Simulation summary

CaTiO2Se [Pmm2, orthorhombic]
functional: SevenNet-0 (machine-learned potential)
remark: doubtful: it relaxed to a cell whose proportions differ from the given one's by over 8%
formation energy: -2.4 eV/atom

Gd6Pt2Ga [Immm, orthorhombic]
functional: PBE+U
formation energy: -0.7 eV/atom

Cu2OBr2 [Pmmm, orthorhombic]
functional: rev-vdW-DF2
formation energy: -0.4 eV/atom

WMoS2Se2, 2D form
functional: PW91
remark: doubtful: it includes the strain energy of another functional's geometry
formation energy: -0.7 eV/atom

SnPt2ReS8 [Cm, monoclinic]
functional: r²SCAN+rVV10
remark: doubtful: it includes the strain energy of another functional's geometry
formation energy: -0.4 eV/atom

PbSc2B2Se7 [R32, rhombohedral]
functional: r2SCAN
formation energy: -0.8 eV/atom

ordered SnS0.6Se1.4 [Cm, monoclinic]
functional: r²SCAN+rVV10
remark: doubtful: it includes the strain energy of another functional's geometry
formation energy: -0.5 eV/atom

MgSnTe2 [P4/mmm, tetragonal]
functional: r²SCAN+rVV10
formation energy: -0.6 eV/atom

InGa2N2As [P3m1, trigonal]
functional: PBEsol
formation energy: -0.1 eV/atom

NaNiMn3O8 [Cm, monoclinic]
functional: PBE+U
formation energy: -1.6 eV/atom

GeSSe [P3m1]
functional: LDA
remark: doubtful: it includes the strain energy of another functional's geometry
formation energy: -0.3 eV/atom

Sc4Ti3O12 [R-3, rhombohedral]
functional: PW91
remark: doubtful: it includes the strain energy of another functional's geometry
formation energy: -3.4 eV/atom

TiPN3 [Amm2]
functional: PBEsol
formation energy: -0.9 eV/atom

TaWTi [P3m1]
functional: r2SCAN
remark: doubtful: it includes the strain energy of another functional's geometry
formation energy: 0.3 eV/atom

MgZn2O3 [P3m1, trigonal], 17% unlike-species pairs, P3m1 ordering
functional: AM05
remark: doubtful: it includes the strain energy of another functional's geometry
formation energy: -1.8 eV/atom

Ag3Cu2NiSn2 [Amm2, orthorhombic]
functional: PBEsol
formation energy: 0.0 eV/atom

Mg2CdZnTe4 [P3m1, trigonal]
functional: PW91
remark: doubtful: it includes the strain energy of another functional's geometry
formation energy: -0.7 eV/atom

La4N2O3 [Pnnm, orthorhombic]
functional: PBE
formation energy: -2.4 eV/atom

Na2Li2OS [R-3m, rhombohedral]
functional: MACE-MPA-0 (machine-learned potential)
formation energy: -1.1 eV/atom

GeCr2SiTe6 [R3, rhombohedral]
functional: LDA
formation energy: -0.1 eV/atom

W2CrS6O3 [Cmmm, orthorhombic]
functional: r2SCAN
remark: doubtful: it includes the strain energy of another functional's geometry
formation energy: -0.8 eV/atom

ZrGeSi [Fdd2, orthorhombic]
functional: PBE
formation energy: -0.5 eV/atom

BaSrMn2O6 [P-6m2], spins ferromagnetic
functional: r2SCAN
formation energy: -2.6 eV/atom

WReS4 [P-6m2, hexagonal]
functional: LDA
formation energy: -0.8 eV/atom

Sn11Si [Cm, monoclinic]
functional: PET-OMat-S (machine-learned potential)
formation energy: 0.0 eV/atom

Ti2P4Se [P-6m2]
functional: PBEsol
formation energy: -0.1 eV/atom

InAsS2 [P-6m2, hexagonal]
functional: PBEsol
formation energy: 0.0 eV/atom

ordered Ge0.25Si0.75O2 [P312, trigonal]
functional: SevenNet-l3i5 (machine-learned potential)
formation energy: -2.5 eV/atom

ordered Sn0.25Si0.75O2 [C2/m, monoclinic]
functional: PBEsol
formation energy: -2.4 eV/atom

Fe2Pt3Ni3 [P-4m2, tetragonal]
functional: r2SCAN
remark: doubtful: it includes the strain energy of another functional's geometry
formation energy: -0.2 eV/atom

ordered MgSe0.5Te0.5 [R3m, rhombohedral]
functional: AM05
formation energy: -1.0 eV/atom

GeC (germanium carbide) [P63/mmc, hexagonal], NiAs-type starting geometry
functional: rev-vdW-DF2
formation energy: 1.3 eV/atom